First-principles data

Calculations on the reaction Mo(cht)(CO)3 → Mo(cht)(CO)2* + CO (Mo(cht)(CO)3 = tricarbonyl(cycloheptatriene)molybdenum) at a full inhibitor layer of butylphosphonic acid (bound by BuPO3H2 + OH* → PC4H10O3* + H2O; 3.4 per nm²), less one molecule per cell, on amorphous SiO2 with 4.1 OH/nm² (1.45 nm² cell, gas at 10 Pa) with transition-state theory on ωB97M-V//r²SCAN+rVV10 (remark: not checked against measurements; a spectator ligand has slipped on or left its metal; from a constrained structure, not a true saddle; one patch of a glass that a learned potential made; the slab has a lower form; with estimated vibrations) yield a log10 of the net rate per site in s⁻¹, ignoring competing reactions (150 °C) of -16.2, a log10 of the net rate per site in s⁻¹, ignoring competing reactions (250 °C) of -13.4 and a log10 of the net rate per site in s⁻¹, ignoring competing reactions (350 °C) of -11.4.
Calculations on the reaction [C2H4S2]H* + HfCl4 → [C2H4S2]HfCl3* + HCl at a full inhibitor layer of 1,2-ethanedithiol (bound by ethanedithiol + NH2* → C2H5S2* + NH3; 3.4 per nm²) on amorphous Si3N4 with 4.3×10¹⁴ cm⁻² NH2 and 4.3×10¹⁴ cm⁻² NH (1.16 nm² cell, gas at 10 Pa) with transition-state theory on optB88-vdW//r²SCAN+rVV10 (remark: not checked against measurements; its edge-sharing tetrahedra may be unusually reactive; one patch of a glass that a learned potential made; the reference layer relaxed to a lower form; the slab has a lower form; with estimated vibrations) yield a log10 of the net rate per site in s⁻¹, ignoring competing reactions (150 °C) of 0.5, a log10 of the net rate per site in s⁻¹, ignoring competing reactions (250 °C) of 1.0 and a log10 of the net rate per site in s⁻¹, ignoring competing reactions (350 °C) of 0.8.